formula	space group	theory	remark	energy of mixing from SrTiO3 and SrZrO3 in the Pm-3m structure [meV/atom]
Sr2ZrTiO6	Fm-3m	PET-OMAD-S (machine-learned potential)	doubtful: the cell and its end members may not have kept one structure	0.912
Sr$_4$ZrTi$_3$O$_{12}$	Im$\bar{3}$m, cubic	rigid-ion Morse (force field)	doubtful: the cell and its end members may not have kept one structure	2.156